Q: What does r²SCAN give for Zr substituting for Fe (Zr$_\text{Fe}$) (4-fold site) in inverse spinel Fe$_3$O$_4$ (1 in 12) (remark: doubtful)?
A: The substitution energy is -5.05 eV.

Q: What does DFT-LDA give for P substituting for O (P$_\text{O}$) (6-fold site) in tetragonal Ca$_6$TaO$_8$ (calcium tantalum oxide) (I4/mmm, tetragonal) (1 in 16) (remark: doubtful: it includes the strain energy of another functional's geometry)?
A: The substitution energy is 6.21 eV.

Q: What does r2SCAN+SOC give for hexagonal Sr-Au-Zn compound SrAu$_3$Zn$_2$ (P6/mmm, hexagonal)?
A: The DOS within ~0.4 eV of E$_F$ is 0.384 states/eV per atom.

Task: estimate the HSE06+D3(BJ) result for a neutral interstitial Cu atom (Cu$_\text{i}$) in triclinic AuSb$_2$F$_{12}$ (P$\bar{1}$, triclinic) (30-atom cell).
Answer: DOS within ~0.4 eV of E$_F$ 0.047 states/eV per atom, DOS spin polarization near E$_F$ -43.28 %, total spin moment m$_s$ of the cell 1 μB and max. atomic spin moment m$_s$ 0.733 μB